Computed values

Within rev-vdW-DF2, O-precovered Ru(101̄5) (13.3 O per nm²) with adsorbed CH₃C(CH)CHC(CH₂)CH₃ (periodic surface cell of 1.35 square nanometres) (remark: the layer rearranges into a higher form than its reference, and a lower one may exist; the search may have missed a lower arrangement of the layer) is found to have a shortest C-Ru distance (adsorbate C, surface Ru) of 2.06 Å and a maximum C-C bond length within the adsorbate of 1.50 Å.